Within r2SCAN, the K$_{\mathrm{Ga}}$ defect in cubic GaAl$_3$P$_4$ [P$\bar{4}$3m, cubic] (chemically ordered alloy) is found to have a distance from the K atom to its nearest neighbour, P (charge -2) of 2.80 Å and a displacement of the K atom from the lattice site (charge -2) of 0.39 Å.